According to r²SCAN+rVV10, aniline adsorbed on Si(111), with one F on each top Si atom (intact molecule, surface coverage 0.87 nm^-2) (remark: the gap nearly closes, so it's sensitive to the cell and method; an idealized termination) has a shortest nonbonded distance from adsorbate N to surface F of 2.83 Å.